PtCl3I [C2/m], under biaxial strain of +2.4% in the (001) plane by r2SCAN+D3(BJ) (remark: doubtful: this method may have relaxed the cell to another structure than the given one) -> calculated energy gap 0.62 eV
ZnPdCa2P2 [P-6m2] by HSE06 -> calculated energy gap 0.00 eV
GaInSb [P63/mmc] by HSE06 -> calculated energy gap 0.00 eV
Zn2SiO4 [I-42m] by HSE06 -> calculated energy gap 4.62 eV [expt.: Zn2SiO4 (willemite, R-3): band gap = 5.4 eV]
Al3CuCo2 [Cmmm] by LDA -> calculated energy gap 0.00 eV
ordered RhGa0.25Al0.75 [P4/mmm] by rev-vdW-DF2 -> calculated energy gap 0.00 eV
ZnGeN2 [R-3m], under biaxial strain of +1% in the (10-10) plane by mBJ -> calculated energy gap 2.14 eV [expt.: unstrained ZnGeN2 (Pna21): band gap = 3.2 eV]
WVTi [I4mm] by SCAN+rVV10 -> calculated energy gap 0.00 eV
TaHfB4 [P6/mmm], lattice parameters set to HfZrB4 values by HSE06 -> calculated energy gap 0.00 eV
Ta2VN3 [R32], lattice parameters set to VW2N3 values by HSE06 -> calculated energy gap 0.00 eV
SrLaAuS3 [Cmcm], on the lattice of SrYAuS3 by DD-r2SCANH+SOC -> calculated energy gap 2.76 eV
BiPbO2F [P21/m], +0.75% [001] uniaxial strain by HSE06 -> calculated energy gap 3.27 eV